Simulation summary

r²SCAN run on AgCd2 (Fm-3m) finished: density = 8.01 g/cm³, energy above competing phases = 106 meV/atom, cohesive energy = 1.62 eV/atom, states at Fermi level = 0.40 per eV per atom
r²SCAN run on brannerite-type ZnV₂O₆ finished: density = 4.36 g/cm³, energy above competing phases = 5 meV/atom, cohesive energy = 5.43 eV/atom; vs experiment: ZnV2O6 (C2): density 4.35 g/cm³
optB86b-vdW run on Bi2SnSe4 (R-3m) finished: density = 7.11 g/cm³, energy above competing phases = -1 meV/atom
r²SCAN run on liberite (Li₂BeSiO₄) finished: density = 2.72 g/cm³, energy above competing phases = -36 meV/atom, cohesive energy = 5.70 eV/atom; vs experiment: density 2.69 g/cm³ (liberite, measured specific gravity)
r2SCAN+rVV10 run on CuPS (Pnma) finished: density = 4.10 g/cm³, energy above competing phases = 4 meV/atom, cohesive energy = 3.88 eV/atom
r2SCAN+U run on Ba24RhV7O40 (I-4m2) finished: density = 5.78 g/cm³
r²SCAN run on Pr₂BiVO₈ (I4̄m2) finished: density = 5.75 g/cm³, energy above competing phases = 100 meV/atom
r2SCAN+rVV10 run on Zr₃BeP₂ (Pnma) finished: density = 5.96 g/cm³, energy above competing phases = 17 meV/atom, cohesive energy = 6.03 eV/atom, states at Fermi level = 0.30 per eV per atom
r²SCAN run on Hf₂FeGe₂ (C2/m) finished: density = 11.10 g/cm³, energy above competing phases = 40 meV/atom, cohesive energy = 5.60 eV/atom, states at Fermi level = 0.40 per eV per atom
r²SCAN run on RhSi₃₁B₁₆P₁₆ (C2) finished: density = 2.80 g/cm³, energy above competing phases = 83 meV/atom, cohesive energy = 4.93 eV/atom
r²SCAN run on Sr8V6O19 (Pmmm) finished: density = 5.29 g/cm³, energy above competing phases = 5 meV/atom, cohesive energy = 5.92 eV/atom, states at Fermi level = 0.22 per eV per atom
r²SCAN run on Sr6ScAl(BO3)6 (R-3) finished: density = 4.19 g/cm³, energy above competing phases = -17 meV/atom, cohesive energy = 6.48 eV/atom
r²SCAN run on Fe₆Al₂B (P6̄2m) finished: density = 6.40 g/cm³, energy above competing phases = 64 meV/atom, cohesive energy = 4.76 eV/atom, states at Fermi level = 0.60 per eV per atom
r²SCAN run on CoIn₁₂V₃O₂₈ (Imm2) finished: density = 6.48 g/cm³, energy above competing phases = 77 meV/atom, cohesive energy = 4.77 eV/atom
r²SCAN run on Zr₂RuOs (Fm3̄m) finished: density = 11.28 g/cm³, energy above competing phases = -6 meV/atom, cohesive energy = 7.13 eV/atom, states at Fermi level = 0.21 per eV per atom
r²SCAN run on Mn₃Ge₅ (P4̄n2) finished: density = 7.28 g/cm³, energy above competing phases = 151 meV/atom, cohesive energy = 3.60 eV/atom, states at Fermi level = 0.56 per eV per atom
r²SCAN run on Hf₂ZrN (R3̄m) finished: density = 10.97 g/cm³, energy above competing phases = 82 meV/atom, cohesive energy = 6.77 eV/atom, states at Fermi level = 0.93 per eV per atom
r²SCAN run on Hf₃BeN (Cmcm) finished: density = 12.06 g/cm³, energy above competing phases = -17 meV/atom, cohesive energy = 6.45 eV/atom, states at Fermi level = 0.66 per eV per atom
r²SCAN run on LaCuGa₂ (Cmcm) finished: density = 6.98 g/cm³, energy above competing phases = 14 meV/atom, cohesive energy = 3.98 eV/atom, states at Fermi level = 0.56 per eV per atom
r²SCAN run on Sc4Al2O (I4/mmm) finished: density = 3.06 g/cm³, energy above competing phases = 119 meV/atom, cohesive energy = 4.87 eV/atom, states at Fermi level = 0.17 per eV per atom
HSE run on Y₁₅Ag₁₆InSe₃₂ (P1) finished: density = 5.91 g/cm³, energy above competing phases = 18 meV/atom
r2SCAN+rVV10 run on Mg₂RhZn₃ (R3̄m) finished: density = 6.22 g/cm³, energy above competing phases = -68 meV/atom, cohesive energy = 2.80 eV/atom, states at Fermi level = 0.38 per eV per atom
GGA-PBEsol run on Sc₃RhO (Cmcm) finished: density = 5.40 g/cm³, energy above competing phases = 15 meV/atom, states at Fermi level = 0.89 per eV per atom
r²SCAN run on K₆PdSi₂ (R3̄m) finished: density = 2.09 g/cm³, energy above competing phases = 204 meV/atom, cohesive energy = 2.03 eV/atom, states at Fermi level = 0.31 per eV per atom
r²SCAN run on ruarsite (RuAsS) finished: density = 7.09 g/cm³, energy above competing phases = -22 meV/atom, cohesive energy = 4.63 eV/atom; vs experiment: density 7.08 g/cm³ (ruarsite)
GGA-PBEsol run on B2 NiAl (Pm3̄m) finished: density = 6.07 g/cm³, energy above competing phases = -55 meV/atom, states at Fermi level = 0.40 per eV per atom; vs experiment: density 5.869 g/cm³
r²SCAN run on Tb₃NiSi₂ (Pnma) finished: density = 7.46 g/cm³, energy above competing phases = -33 meV/atom, states at Fermi level = 0.39 per eV per atom
HSE run on Gd7LuNi8O16 (P-1) finished: density = 6.52 g/cm³, energy above competing phases = 124 meV/atom
r2SCAN+U run on A-site-ordered perovskite LaCu₃Cr₄O₁₂ finished: density = 6.18 g/cm³, energy above competing phases = -19 meV/atom
r²SCAN run on Sr₁₇Cu₁₈AuP₁₈ (C2) finished: density = 5.05 g/cm³, energy above competing phases = 19 meV/atom, cohesive energy = 3.95 eV/atom, states at Fermi level = 0.09 per eV per atom
r²SCAN run on Ag₂BeSnTe₄ (I4̄2m) finished: density = 5.84 g/cm³, energy above competing phases = 32 meV/atom, cohesive energy = 2.93 eV/atom, states at Fermi level = 0.06 per eV per atom
GGA-PBEsol run on Ti₃AlC₂ (P6₃/mmc) finished: density = 4.33 g/cm³, energy above competing phases = -9 meV/atom, states at Fermi level = 0.30 per eV per atom; vs experiment: density 4.25 g/cm³ (hexagonal MAX phase, theoretical density)